Q: What does r2SCAN meta-GGA give for Na3DyTm2S6 [C2/m, #12]?
A: The average electron effective mass is 0.54 m_e.

Q: What does r2SCAN meta-GGA give for antimony-121 Mössbauer spectra of Pd5Sb [C2/m, #12]?
A: The isomer shift (IS) at the Sb site relative to InSb is 1.91 mm/s, the Sb Mössbauer quadrupole coupling constant e²qQ is -2.35 mm/s, the antimony electric field gradient (V_zz) is 5.36 ×10²¹ V/m² and the η_Q(Sb) is 0.51.

Task: estimate the r2SCAN meta-GGA result for Sc3Pt2In3 [P-62m, #189].
Answer: compression modulus 102 GPa

Q: What does HSE06 hybrid DFT give for CoAmO3 [C2/m, #12]?
A: The calculated VBM–CBM gap is 2.5 eV.

Q: What does r2SCAN+rVV10 give for BaIr2F12 [P-1, #2]?
A: The compression modulus is 28 GPa.

Task: estimate the r2SCAN meta-GGA result for NaSn [I4_1/acd, #142].
Answer: calculated VBM–CBM gap 0.7 eV

Task: estimate the r2SCAN meta-GGA result for CaZn2Ga6 [P4/mmm, #123].
Answer: 3d orbital population per Zn atom (occupied states) 9.9, mean energy of the filled zinc 3d states measured from the Fermi level -7.77 eV, 4s orbital population per Ga atom (occupied states) 1.3, mean energy of the filled gallium 4s states measured from the Fermi level -5.57 eV, 4p orbital population per Ga atom (occupied states) 2.1 and mean energy of the filled gallium 4p states measured from the Fermi level -4.01 eV

Q: What does r2SCAN meta-GGA give for La8ZnIn2 [C2/m, #12] (remark: metallic, and in good metals electrons carry most of the heat)?
A: The Pugh ratio (K/G) is 2.86, the longitudinal speed of sound is 2.80 km/s, the transverse speed of sound is 1.37 km/s, the average acoustic velocity is 1.54 km/s, the Debye temperature θ_D is 143 K and the κ_ph,min is 0.30 W/m-K.

Task: estimate the r2SCAN+rVV10 result for C17H12ClNO [P-1, #2].
Answer: E above hull 216 meV per atom, E_coh 5.33 eV atom⁻¹ and mass per unit volume 1.45 g/cm³

Q: What does r2SCAN meta-GGA give for RbIn3Cr2O8(OH)6 [R-3m]?
A: The energy spacing of the two uppermost valence bands is 0.13 eV.

Task: estimate the HSE06 hybrid DFT result for NaSr3FeO6 [R-3c, #167].
Answer: calculated VBM–CBM gap 2.7 eV

Task: estimate the r2SCAN meta-GGA result for Sc2Ni2Ge [Immm].
Answer: CIELAB lightness 75, CIE a* 1, CIELAB b* 0.00 and colour coordinate C* (CIELAB) 1